InGa₃Te₂Se₂ (space group R3m), +0.5% biaxial strain parallel to (0001) by r2SCAN+D4 => calculated band gap 0.53 eV
GaAl₃N₂P₂ (space group Pm) by r2SCAN meta-GGA => formation energy -0.85 eV per atom